First-principles data

LAK + Landauer transport predicts that the Σ9(111)/(-1-15)[1-10] asymmetric tilt GB in fcc Au (remark: the same calculation in r2SCAN missed its lab check) has an area-normalized resistance of 0.226 fΩ m², a 1 − T̄ for electrons incident from the (111) grain (T̄ = mean transmission probability) of 15.0 %, a 1 − T̄ for electrons incident from the (-1-15) grain (T̄ = mean transmission probability) of 17.6 % and a Landauer conductance per unit area of 0.7229 ×10¹⁵ S/m².
r2SCAN + Landauer transport gives the bcc Mo(110) / C11b MoSi2(110) junction (stack order bottom → top, 10:4 coincidence-lattice match, strained by at most 0.7%, twist angle 4° between consecutive crystals' close-packed rows) (remark: this method missed its lab check on sharp joins of pure metals; an idealized interface; sensitive to the cell, as the crystal has few channels) an area-normalized resistance of 9.38 fΩ m², a mean electron reflection probability for incidence from the lower Mo of 93.9 %, an average reflection probability of electrons arriving from the overlying MoSi2 of 37.7 % and a Landauer conductance per unit area of 0.07016 ×10¹⁵ S/m².
r2SCAN + Landauer transport predicts that the hcp Ti(0001)–hcp Ru(0001) contact (mean of 3 small samples, listed from the bottom up, matched at 13:16 surface cells, strained by up to 1.1%, each crystal's close-packed rows turned from the last one's by 14°, with about 50% of the atoms exchanged at random between the two interfacial planes) (remark: this method missed its lab check on sharp joins of pure metals; the mixing is imposed, and needn't be stable; may not be converged; its magnetic state is unsure) has an area-normalized resistance of 2.35 fΩ m².
r2SCAN + Landauer transport predicts that the Σ19 (532)[-111] symmetric tilt grain boundary in bcc W (remark: this method missed its lab check) has an area-normalized resistance of 1.18 fΩ m², a 1 − T̄ (T̄ = mean electron transmission probability) of 49.5 % and a Landauer conductance per unit area of 0.4213 ×10¹⁵ S/m².
r2SCAN + Landauer transport predicts that the D513 Ni2Al3(11-20) / 7 atomic planes of N-terminated rock-salt TiN(111) / D513 Ni2Al3(11-20) junction (stack listed bottom to top, 3:14:3 surface unit cells, maximum strain 4.1%, twist between close-packed rows of successive crystals 17° then 17°) (remark: this method missed its lab check on sharp joins of pure metals; an idealized interface; it has moments that may be an artifact; a lower structure may exist) has an area-normalized resistance of 6.70 fΩ m², a 1 − T̄ (T̄ = mean electron transmission probability) of 78.8 % and a Landauer conductance per unit area of 0.1177 ×10¹⁵ S/m².
LAK + Landauer transport predicts that the (10-15) twin–matrix interface in TaN (structure type WC) (remark: the same calculation in r2SCAN missed its lab check on pure metals' clean boundaries; sensitive to the cell, as the crystal has few channels) has an area-normalized resistance of 108 fΩ m², a 1 − T̄ (T̄ = mean electron transmission probability) of 66.7 % and a Landauer conductance per unit area of 0.006193 ×10¹⁵ S/m².
r2SCAN + Landauer transport gives the fcc Cu(111) / ~10 Å melt-quenched Ta2ON / fcc Cu(111) junction (mean of 3 small samples, listed from the bottom up, close-packed rows parallel, the two leads twinned) (remark: this method missed its lab check on sharp joins of pure metals; a learned potential made the glass) an area-normalized resistance of 5.20 fΩ m².
LAK + Landauer transport gives the fcc Cu(111) junction with an O areal density of 7.5 × 10¹⁸ m⁻² between the two Cu leads (layers listed bottom to top, parallel close-packed rows, the two electrodes aligned) (remark: the same calculation in r2SCAN missed its lab check on sharp joins of pure metals; an idealized interface) an area-normalized resistance of 1.32 fΩ m², a 1 − T̄ (T̄ = mean electron transmission probability) of 59.5 % and a Landauer conductance per unit area of 0.4523 ×10¹⁵ S/m².
PBEsol + Landauer transport predicts that the bcc Mo(110) / 12.5 S atoms per nm² / bcc Mo(110) junction (listed from the bottom up, close-packed rows parallel) (remark: the same calculation in r2SCAN missed its lab check on sharp joins of pure metals; an idealized interface) has an area-normalized resistance of 1.91 fΩ m², a 1 − T̄ (T̄ = mean electron transmission probability) of 69.6 % and a Landauer conductance per unit area of 0.3636 ×10¹⁵ S/m².
r2SCAN + Landauer transport predicts that the CsCl-type RuAl(110) / 4 atomic planes of Mo2N (fcc metal with ordered N in half of its octahedral holes)(001) / CsCl-type RuAl(110) junction (listed from the bottom up, matched at 7:5:7 surface cells, strained by up to 1.2%, each crystal's close-packed rows turned from the last one's by 9° then 9°) (remark: this method missed its lab check on sharp joins of pure metals; an idealized interface; it has moments that may be an artifact) has an area-normalized resistance of 3.74 fΩ m², a 1 − T̄ (T̄ = mean electron transmission probability) of 83.6 % and a Landauer conductance per unit area of 0.2238 ×10¹⁵ S/m².
PBEsol + Landauer transport predicts that the fcc Cu(001) / Si-terminated fluorite CoSi2(001) junction (listed bottom to top, 9:4 surface-cell match, strain ≤ 0.5%, close-packed rows parallel) (remark: the same calculation in r2SCAN missed its lab check on sharp joins of pure metals; an idealized interface; a lower structure may exist) has an area-normalized resistance of 1.53 fΩ m², a mean electron reflection probability for incidence from the lower Cu of 65.8 %, an average reflection probability of electrons arriving from the overlying CoSi2 of 50.7 % and a Landauer conductance per unit area of 0.3814 ×10¹⁵ S/m².
PBEsol + Landauer transport gives the fluorite NiSi2(111)/NiSi2(111) interface (Si termination on both sides) with 14.3 × 10¹⁴ O atoms/cm² (layers listed bottom to top, parallel close-packed rows, the two electrodes aligned) (remark: the same calculation in r2SCAN missed its lab check on sharp joins of pure metals; an idealized interface; a lower structure may exist) an area-normalized resistance of 7.38 fΩ m², a 1 − T̄ (T̄ = mean electron transmission probability) of 81.9 % and a Landauer conductance per unit area of 0.1109 ×10¹⁵ S/m².
r2SCAN + Landauer transport gives the (0 1 -3)//(0 2 -1) asymmetric boundary (44°) in MnP-structured NiSi (remark: this method missed its lab check on pure metals' clean boundaries; may not be converged) an area-normalized resistance of 2.04 fΩ m², a 1 − T̄ for electrons incident from the (0 1 -3) grain (T̄ = mean transmission probability) of 50.3 %, a 1 − T̄ for electrons incident from the (0 2 -1) grain (T̄ = mean transmission probability) of 55.1 % and a Landauer conductance per unit area of 0.2583 ×10¹⁵ S/m².
LAK + Landauer transport gives an Ru-rich APB in CsCl-structure RuAl, boundary plane (1 0 0), APB vector 1/2[1 -1 1] (remark: the same calculation in r2SCAN missed its lab check on pure metals' clean boundaries) an area-normalized resistance of 3.93 fΩ m², a 1 − T̄ (T̄ = mean electron transmission probability) of 83.2 % and a Landauer conductance per unit area of 0.2115 ×10¹⁵ S/m².
LAK + Landauer transport predicts that the bcc Ta(110) / C54 TiSi2(001) junction (listed from the bottom up, matched at 10:4 surface cells, strained by up to 0.9%, each crystal's close-packed rows turned from the last one's by 4°, with a the shortest axis and c the longest) (remark: the same calculation in r2SCAN missed its lab check on sharp joins of pure metals; an idealized interface) has an area-normalized resistance of 1.60 fΩ m², a mean electron reflection probability for incidence from the lower Ta of 78.3 %, an average reflection probability of electrons arriving from the overlying TiSi2 of 34.6 % and a Landauer conductance per unit area of 0.3526 ×10¹⁵ S/m².
r2SCAN + Landauer transport gives the W-terminated WC-type WC(0001) / bcc W(110) junction (listed from the bottom up, matched at 14:15 surface cells, strained by up to 1.4%, close-packed rows parallel) (remark: this method missed its lab check on sharp joins of pure metals; an idealized interface) an area-normalized resistance of 6.18 fΩ m², an average electron backscattering probability at the interface for incidence from the lower WC of 48.2 %, an average probability that an electron coming from the upper W is reflected of 86.7 % and a Landauer conductance per unit area of 0.1092 ×10¹⁵ S/m².